Simulation summary

amorphous-phase InGaZnO4, In atom (bonded to 6 O; to 5 O without the defect; 2.95 Å from the defect) at interstitial H (charge -1; as a hydroxyl; nearest metals Zn at 2.5 Å, Zn at 2.5 Å, Ga at 2.7 Å, In at 2.9 Å and Ga at 3.0 Å) | HSE06 on r2SCAN geometries (remark: such values missed their lab check, which had only other elements; a learned potential made the glass; it may ionize in a larger cell; metals trap two of the electrons, and in HSE06 such forms are almost never as stable as charge +1) | quadrupole coupling C_Q of ¹¹⁵In: -229 MHz
amorphous mixed oxide of indium, gallium and zinc in the atomic proportions 4:1:1, In atom (bonded to 5 O at 2.05 to 2.19 Å) (the lower in coupling of 2 such), defect-free, quenched sample 4 | LAK on r2SCAN geometries (remark: such values missed their lab check, which had only other elements; a learned potential made the glass) | quadrupole coupling C_Q of ¹¹⁵In: -188 MHz
amorphous-phase In2O3, In atom (bonded to 5 O and 1 H; to 5 O without the defect; 2.25 Å from the defect) at an O vacancy holding one H (charge +1; as H on metal; the missing O was bonded to 4 In; nearest metals In at 1.8 Å, In at 2.6 Å, In at 2.6 Å, In at 3.6 Å and In at 3.6 Å) | LAK on r2SCAN geometries (remark: such values missed their lab check, which had only other elements; a learned potential made the glass; includes a lasting rearrangement of the glass) | quadrupole coupling C_Q of ¹¹⁵In: -328 MHz
amorphous mixed oxide of indium, gallium and zinc in the atomic proportions 2:1:2, In atom (bonded to 6 O at 2.09 to 2.46 Å), defect-free, quenched sample 2 | HSE06 on r2SCAN geometries (remark: such values missed their lab check, which had only other elements; a learned potential made the glass) | quadrupole coupling C_Q of ¹¹⁵In: 272 MHz
amorphous In-Ga-Zn oxide (In:Ga:Zn = 4:2:3), In atom (bonded to 5 O and 1 H; to 6 O without the defect; 2.01 Å from the defect) at interstitial H (charge -1; as H on metal; nearest metals In at 2.0 Å, In at 2.0 Å, In at 2.3 Å, Zn at 3.0 Å and Zn at 3.0 Å) | r2SCAN meta-GGA (remark: such values missed their lab check, which had only other elements; a learned potential made the glass; usually not the lowest form at this charge; includes a lasting rearrangement of the glass; the sign means little, as η is near 1) | quadrupole coupling C_Q of ¹¹⁵In: 221 MHz | field-gradient asymmetry η: 0.98
amorphous mixed oxide of indium, gallium and zinc in the atomic proportions 10:1:1, In atom (with a share of the trapped electrons; neighbours O at 2.08, 2.16, 2.30 and 2.34 Å; nearest metal Ga at 3.25 Å; 1.74 Å from the defect) at an O vacancy (charge 0; the missing O was bonded to 4 In; nearest metals In at 1.7 Å, In at 2.3 Å, In at 2.6 Å, In at 2.7 Å and Ga at 3.4 Å) | HSE06 on r2SCAN geometries (remark: such values missed their lab check, which had only other elements; a learned potential made the glass; it may ionize in a larger cell; the sign means little, as η is near 1) | quadrupole coupling C_Q of ¹¹⁵In: 198 MHz | field-gradient asymmetry η: 0.97
amorphous mixed oxide of indium, gallium and zinc in the atomic proportions 2:1:1, In atom (bonded to 5 O; to 6 O without the defect; 2.55 Å from the defect) at interstitial H (charge -1; as a hydroxyl; nearest metals In at 2.6 Å, In at 2.6 Å, Ga at 2.6 Å, In at 3.0 Å and In at 3.1 Å) | LAK on r2SCAN geometries (remark: such values missed their lab check, which had only other elements; a learned potential made the glass; it may ionize in a larger cell; metals trap two of the electrons, and in HSE06 such forms are almost never as stable as charge +1; includes a lasting rearrangement of the glass) | quadrupole coupling C_Q of ¹¹⁵In: -195 MHz
amorphous mixed oxide of indium, gallium and zinc in the atomic proportions 2:2:1, In atom (bonded to 6 O at 2.13 to 2.24 Å), defect-free, quenched sample 3 | r2SCAN with semicore states (remark: such values missed their lab check, which had only other elements; a learned potential made the glass; the sign means little, as η is near 1) | quadrupole coupling C_Q of ¹¹⁵In: 155 MHz
amorphous mixed oxide of indium, gallium and zinc in the atomic proportions 3:1:2, In atom (with a share of the trapped electrons; neighbours O at 2.12, 2.15, 2.27 and 2.39 Å; nearest metal In at 2.96 Å; 1.67 Å from the defect) at an O vacancy (charge 0; the missing O was bonded to 2 In and 1 Ga; nearest metals In at 1.7 Å, In at 1.9 Å, Ga at 2.3 Å, In at 3.3 Å and In at 3.7 Å) | LAK on r2SCAN geometries (remark: such values missed their lab check, which had only other elements; a learned potential made the glass; it may ionize in a larger cell) | quadrupole coupling C_Q of ¹¹⁵In: 270 MHz | field-gradient asymmetry η: 0.36
amorphous mixed oxide of indium, gallium and zinc in the atomic proportions 1:3:6, In atom (bonded to 4 O; to 5 O without the defect; 3.82 Å from the defect) at an O vacancy holding one H (charge -1; as H on metal; the missing O was bonded to 1 Ga and 2 Zn; nearest metals Ga at 1.5 Å, Zn at 1.7 Å, Zn at 1.8 Å, Zn at 2.7 Å and Ga at 3.3 Å) | LAK on r2SCAN geometries (remark: such values missed their lab check, which had only other elements; a learned potential made the glass; metals trap two of the electrons, and in HSE06 such forms are almost never as stable as charge +1) | quadrupole coupling C_Q of ¹¹⁵In: -279 MHz
amorphous In-Zn-O with In:Zn = 5:1, In atom (bonded to 6 O at 2.12 to 2.31 Å), defect-free, quenched sample 2 | HSE06 on r2SCAN geometries (remark: such values missed their lab check, which had only other elements; a learned potential made the glass) | quadrupole coupling C_Q of ¹¹⁵In: -100 MHz
amorphous mixed oxide of indium, gallium and zinc in the atomic proportions 2:3:1, In atom (bonded to 6 O at 2.05 to 2.50 Å), defect-free, quenched sample 1 | HSE06 on r2SCAN geometries (remark: such values missed their lab check, which had only other elements; a learned potential made the glass) | quadrupole coupling C_Q of ¹¹⁵In: 351 MHz
amorphous mixed oxide of indium, gallium and zinc in the atomic proportions 5:1:3, In atom (bonded to 6 O at 2.09 to 2.24 Å), defect-free, quenched sample 3 | r2SCAN meta-GGA (remark: such values missed their lab check, which had only other elements; a learned potential made the glass) | quadrupole coupling C_Q of ¹¹⁵In: 142 MHz | field-gradient asymmetry η: 0.49
amorphous In-Ga oxide (In:Ga = 2:1), In atom (with a share of the trapped electrons; neighbours O at 2.18, 2.18, 2.18 and 2.21 Å; nearest metal In at 2.82 Å; 1.88 Å from the defect) at an O vacancy holding one H (charge -1; as H on metal; the missing O was bonded to 2 In and 1 Ga; nearest metals In at 1.4 Å, In at 1.9 Å, Ga at 2.2 Å, In at 3.4 Å and In at 3.4 Å) | r2SCAN meta-GGA (remark: such values missed their lab check, which had only other elements; a learned potential made the glass; metals trap two of the electrons, and in HSE06 such forms are almost never as stable as charge +1) | quadrupole coupling C_Q of ¹¹⁵In: 281 MHz | field-gradient asymmetry η: 0.73
amorphous mixed oxide of indium, gallium and zinc in the atomic proportions 3:1:1, In atom (bonded to 5 O; to 6 O without the defect; 3.13 Å from the defect) at interstitial H (charge +1; as a hydroxyl; nearest metals Zn at 2.5 Å, In at 2.7 Å, Zn at 2.7 Å, In at 2.8 Å and Zn at 2.8 Å) | HSE06 on r2SCAN geometries (remark: such values missed their lab check, which had only other elements; a learned potential made the glass) | quadrupole coupling C_Q of ¹¹⁵In: 235 MHz
amorphous mixed oxide of indium, gallium and zinc in the atomic proportions 1:1:2, In atom (bonded to 5 O; to 6 O without the defect; 2.19 Å from the defect) at an O vacancy (charge 0; the missing O was bonded to 3 In and 1 Zn; nearest metals In at 1.8 Å, Zn at 1.8 Å, In at 2.2 Å, In at 2.9 Å and Zn at 3.7 Å) | LAK on r2SCAN geometries (remark: such values missed their lab check, which had only other elements; a learned potential made the glass) | quadrupole coupling C_Q of ¹¹⁵In: -239 MHz
amorphous mixed oxide of indium, gallium and zinc in the atomic proportions 1:2:1, In atom (bonded to 6 O at 2.03 to 2.58 Å), defect-free, quenched sample 3 | r2SCAN with semicore states (remark: such values missed their lab check, which had only other elements; a learned potential made the glass; the sign means little, as η is near 1) | quadrupole coupling C_Q of ¹¹⁵In: 350 MHz
amorphous mixed oxide of indium, gallium and zinc in the atomic proportions 5:1:6, In atom (bonded to 5 O; 3.76 Å from the defect) at an O vacancy holding one H (charge +1; as H on metal; the missing O was bonded to 2 In and 2 Zn; nearest metals Zn at 2.2 Å, In at 2.2 Å, Zn at 2.6 Å, Zn at 2.6 Å and In at 2.7 Å) | r2SCAN meta-GGA (remark: such values missed their lab check, which had only other elements; a learned potential made the glass) | quadrupole coupling C_Q of ¹¹⁵In: 158 MHz | field-gradient asymmetry η: 0.88
amorphous In-Ga-O with In:Ga = 3:1, In atom (bonded to 5 O at 2.06 to 2.26 Å), defect-free, quenched sample 4 | r2SCAN meta-GGA (remark: such values missed their lab check, which had only other elements; a learned potential made the glass) | quadrupole coupling C_Q of ¹¹⁵In: -190 MHz | field-gradient asymmetry η: 0.72